First-principles data

With SOGGA, we obtain for the Ta-Rh compound TaRh3 (space group P6_3/mmc) a density of states within about 0.2 eV of the Fermi level of 0.626 states/eV per atom.
Calculations on CuZnPt2Ba4Sb4 (space group Imm2) with r²SCAN yield a formation energy of -1.00 eV/atom.
Calculations on Al2In4NP5 (space group Pm) with r²SCAN yield a formation energy of -0.38 eV/atom.
Calculations on InGa2N2As (space group P3m1) (+3.6% biaxial strain in the (10-10) plane) with r²SCAN+SOC yield a density of states within about 0.2 eV of the Fermi level of 0.094 states/eV per atom.
Calculations on ZnBeTeSe (space group Pmc2_1) with r²SCAN+D3(BJ)-ATM yield a mean electron effective mass of 0.32 m_e.
Calculations on the La-Ca-Mg compound LaCa4Mg (space group P4/mmm) with HSE06 yield a calculated band gap of 0.00 eV.
Calculations on Y4GaN5 (yttrium gallium nitride) (space group Immm) with DD-PBE0 yield a calculated smallest direct gap of 1.683 eV.
With MACE-MPA-0 (machine-learned potential), we obtain for Pb3La4GeO4 (space group I4mm) a formation energy of -2.20 eV/atom.
Calculations on ordered PbGeS0.5Te1.5 (space group R3m) (+3.6% biaxial strain in the (0001) plane) with PBEsol yield a lowest optical phonon at the zone centre (negative if imaginary) of -61.85 cm⁻¹.
Calculations on BeHg4Se5 (beryllium mercury selenide) (space group I-4) (-1% biaxial strain in the (001) plane) with vdW-DF2 yield an energy relative to the unstrained cell of 0.726 meV/atom and a mean in-plane stress, positive in tension of -0.383 GPa.
Calculations on SrLa2S2H4 (space group I4/mmm) (on the lattice of SrAc2S2H4) with HSE06 yield a calculated smallest direct gap of 2.698 eV.
Calculations on SrAl2S2Se2 (space group Cccm) with r²SCAN yield a static dielectric constant of 8.5.